Computed values

An O atom (bonded to 2 Ga and 1 Zn; 3.94 Å from the defect) at an O vacancy (charge 0; the missing O was bonded to 1 Ga and 3 Zn; nearest metals Zn at 1.5 Å, Zn at 1.6 Å, Zn at 1.6 Å, Ga at 2.7 Å and In at 3.5 Å) in amorphous In-Ga-Zn oxide (In:Ga:Zn = 1:2:1) was studied in LAK on r2SCAN geometries (remark: such values missed their lab check; a learned potential made the glass), where its ¹⁷O NMR quadrupolar coupling parameter C_Q equals 5.00 MHz. An O atom (bonded to 3 In; 3.24 Å from the defect) at interstitial H (charge -1; as H on metal; nearest metals Zn at 1.8 Å, In at 2.0 Å, In at 2.1 Å, Zn at 3.2 Å and In at 3.3 Å) in amorphous indium gallium zinc oxide with an atomic ratio of In:Ga:Zn = 10:1:1 was studied in DFT (r2SCAN) (remark: not checked against measurements; a learned potential made the glass; usually not the lowest form at this charge; without the cell's charged background, about 0.2 eV higher per unit of positive charge; with the core hole its sign may differ), where its initial-state O 1s core-level binding energy shift relative to the O average in the defect-free film equals -0.43 eV and its ΔEB(O 1s, initial state) with respect to the same site in the defect-free cell equals -0.02 eV. Within ωB97X-D3(BJ), gaseous TiBr3 (name: titanium tribromide) is found to have a ZPE of 0.078 eV. an O vacancy in amorphous In-Zn oxide (In:Zn = 1:1) (mean over sites) was studied in hybrid DFT (HSE06) (remark: a learned potential made the glass; not checked against measurements; the RPA puts such levels lower in energy; leaves out sites that trap nothing, so probably too deep for the whole film; some of its traps are shallow in r2SCAN, and may ionise in a larger cell), where its Ec − ε(+2/0) equals -0.28 eV, its EC − ε(+2/0) after any downhill hop in each charge state equals -0.42 eV and its depth of the +2/0 charge-transition level below the conduction-band minimum, same site for both charge states equals -0.13 eV. Within r2SCAN + Landauer transport, the structure with 4 atomic layers of bcc tungsten (110) sandwiched between fcc copper (111) leads (listed from the bottom up, matched at 9:7:9 surface cells, strained by up to 1.7%, each crystal's close-packed rows turned from the last one's by 7° then 7°, the two leads twinned) (remark: this method missed its lab check on sharp joins of pure metals; an idealized interface) is found to have an area-specific resistance of 2.45 fΩ m², an average probability of electron reflection of 73.2 % and an area-normalised Landauer conductance, G/A of 0.2983 ×10¹⁵ S/m². layered hexagonal (held flat) AlN with In on 8.33% of the cation sites (clamped to the wurtzite phase's (0001) plane at +3% biaxial strain, one quasi-random Al44In4N48 cell) was studied in r2SCAN+rVV10, where its cell volume normalised by the number of cation sites equals 19.72 Å^3, its c/a equals 1.348 and its average in-plane normal stress, (σ1 + σ2)/2, tension positive equals -13.5 GPa. Within DFT (PBEsol), a 2-atom Ru cluster on bare β-Mo2N(001) (remark: the same calculation in r2SCAN+rVV10 missed its lab check; reactions weren't searched for, so a lower one may exist) is found to have an energy of the configuration with broken surface bonds relative to the lowest-energy intact one of -1.23 eV. Within r2SCAN (VASP), interstitial H atom at a coherent twin interface on the (111) plane of cubic Si (Fd-3m) (charge +1) is found to have a Bader charge of H at the lowest-energy site in the fault of -0.7 e, a closest hydrogen–silicon contact at the energetically preferred site inside the fault of 1.591 angstrom, a net atomic charge of H from Bader analysis, far from the fault of -0.7 e and a minimum H–Si distance far from the fault plane of 1.586 angstrom. zb-GaN:Lu with Lu on 50% of cation sites (stress-free, one quasi-random Ga24Lu24N48 cell) was studied in DFT (r2SCAN) (remark: not checked against measurements), where its relative energy (wurtzite phase = 0) equals 105.9 meV per formula unit. amorphous indium gallium oxide (2:1 In:Ga) with one O replaced by F (mean over 3 sites with 1 In + 2 Ga around the replaced O) was studied in hybrid DFT (HSE06) (remark: a learned potential made the glass; not checked against measurements; some of its traps are shallow in r2SCAN, and may ionise in a larger cell), where its Ec − ε(+1/−1) equals -1.08 eV. Within r2SCAN+rVV10, H2O adsorbed on fluorinated bixbyite Y2O3(111), with 9.3 F per nm² (coverage 0.52 per nm², intact) (remark: one of several forms of this termination) is found to have a shortest O(adsorbate)-Y(surface) bond length of 2.46 angstrom, a closest H···F hydrogen-bonding contact, adsorbate O-H as donor of 1.70 angstrom and a maximum change in O–H bond length upon adsorption of 0.020 angstrom. Within transition-state theory on r2SCAN+rVV10, the reaction Mo(C6H6)* + H2 → MoH(C6H6)* + H* (with that H on an atom that held the fragment, with further changes of bonds) on amorphous Si3N4 with 4.3 NH2 and 4.3 NH per nm², carrying the product of Mo(C6H6)2 → Mo(C6H6)* + C6H6 (1.16 nm² cell, gas at 10 Pa) (remark: not checked against measurements; a lower path may exist; includes a rearrangement of the surface; its edge-sharing tetrahedra may be unusually reactive; one patch of a glass that a learned potential made; other bonds change too; the adsorbed molecule has a nearly broken bond; the precursor's own reaction is doubtful; the product can fall back, so it assumes a further step that takes 1 s; the slab has a lower form) is found to have a log10(r_net / s⁻¹) per site at 150 °C, competing reactions neglected of -13.2, a log10(r_net / s⁻¹) per site at 250 °C, competing reactions neglected of -11.5, a log10(r_net / s⁻¹) per site at 350 °C, competing reactions neglected of -11.3 and a log10(r_net / s⁻¹) per site at 450 °C, competing reactions neglected of -11.3. Si_In at the inversion domain boundary with the IDB* structure on the (10-10) plane in hexagonal InN (P63mc) (charge +1) was studied in DFT (r2SCAN) (remark: not checked against measurements), where its segregation energy at the site closest to the fault plane (negative = bound) equals -0.060 eV and its ΔE_seg (most favorable site near the fault, negative = segregation favored) equals -0.219 eV. a PtS2 bilayer with antiparallel layers shifting laterally from AbC AcB to AbC BaC stacking order (sites lettered from the bottom, anions in capitals) was studied in r2SCAN+rVV10, where its lattice constant (fixed at the monolayer value) equals 3.527 angstrom. Within harmonic transition-state theory on r2SCAN+rVV10//rev-vdW-DF2, the splitting of surface-bound Zn(C2H5) into one zinc adatom and adsorbed C2H5 on the (111) face of rhodium (remark: the same calculation in rev-vdW-DF2 missed its lab check on barriers; the slab's lower magnetic state isn't used) is found to have a log10 of the forward rate constant in s⁻¹ at 200 °C of 8.6, a log10 of the forward rate constant in s⁻¹ at 300 °C of 9.2, a log10 of the forward rate constant in s⁻¹ at 400 °C of 9.6 and a lg(k_rev/s⁻¹) at 300 °C, site-normalised, unit coverages of 8.2. Within RPBE//rev-vdW-DF2, the bond cleavage step SiHN(C(CH3)(NCH3))(CH3)* → SiN(C(CH3)(NCH3))(CH3)* + H* on the Si termination of IrSi(011) in the b < a < c setting is found to have an Ea from the adsorbed reactant of 0.50 eV. CH2C(NH)NH2 on Ni/Si-terminated NiSi(111) was studied in r2SCAN+rVV10//rev-vdW-DF2 (remark: the same calculation in rev-vdW-DF2 missed its lab check), where its reaction energy to form it from the gases CH4, NH3 and H2 equals 1.20 eV. Within a collision-limit estimate on CCSD(T)//PBE0-D3(BJ), the gas-phase reaction InH2(NH2) → InH2 + NH2 (remark: not checked against measurements) is found to have an upper-limit estimate of log10(k∞ / s⁻¹) at T = 200 °C of -18.2, an upper-limit estimate of log10(k∞ / s⁻¹) at T = 300 °C of -12.0 and an upper-limit estimate of log10(k∞ / s⁻¹) at T = 400 °C of -7.7. The reaction Si-O + NH3 → Si-NH2 + H-O of one molecule with one Si-O bond in organosilicate glass (SiCOH) with one methyl group to each Si (modelled as Si22C22O33H66) (at one 1.65 Å bond picked for a low transition state and for a low product, with the attacked Si bonded to 3 O and 1 C, and the leaving O to 2 Si at an angle of 128° to the bond) was studied in transition-state theory on r2SCAN+rVV10 (remark: not checked against measurements; the glass is a bond-switching model; may be several orders of magnitude too high; no tunnelling or back reaction), where its log10 of the rate constant in s⁻¹ from the pre-reaction complex at 25 °C equals -9.0 and its log₁₀ of the pseudo-first-order rate constant per bond in s⁻¹, in equilibrium with gas at 1 bar and 25 °C equals -12.1. near-surface C diffusion into the Si-terminated NiSi2(111) slab (2.0 C atoms/nm², from its most stable site up to 2.58 Å deep to that 2.58 to 5.16 Å deep) was studied in r2SCAN+rVV10 on rescaled rev-vdW-DF2 geometries (remark: not checked against measurements), where its overall barrier height excluding zero-point energy equals 1.13 eV. Within r2SCAN+rVV10, the reaction CH3* + H* → CH4(g) (recombinative desorption) at two neighbouring top atoms (Ga-CH3 and Ga-H) on otherwise H-capped GaN(0001) (in-plane strain ε = −1.5%) (H on three top atoms in four, 1.02 nm² cell) (remark: not checked against measurements) is found to have a ΔE_rxn (separated products) of 2.11 eV, a reaction energy, final state = products on the surface before desorption of 2.10 eV and a desorption energy of the gaseous product of 0.01 eV. aqueous [Ge(C6H4O2)(OH)3]⁻ (trigonal bipyramidal, singlet, ligand bound by 2 phenolic O; ligand, in any protonation state: catecholate) was studied in B3LYP-D4/C-PCM with no outer waters, where its max. harmonic vib. freq. equals 3810 1/cm. Within DD-PBE0 on HSE06 geometries, Ti replacing Si in sinoite (Si2N2O) (charge -1, spin 1/2, about C1 symmetry, nucleus: Ti with 1 O at 1.84 Å and 3 N at 1.95 to 1.97 Å, part of the defect and with the most spin) (remark: transition-metal guests' couplings missed their lab check; much of the isotropic part may be the PAW potential's error; the orbital term is left out, and may be large) is found to have a ⁴⁷Ti Fermi contact term a_iso of 36.3 MHz. Hf0.5Zr0.5O2 in the polar orthorhombic (Pca2₁) phase with anion-site N (3.12%) and compensating vacancies on 1.56% of the O sites (stress-free, one quasi-random Hf16Zr16O61N2 cell) was studied in r2SCAN+rVV10, where its average Bader charge of Hf equals 2.72 e, its average Bader charge of Zr equals 2.67 e, its average Bader charge of O equals -1.36 e and its average Bader charge of N equals -1.71 e.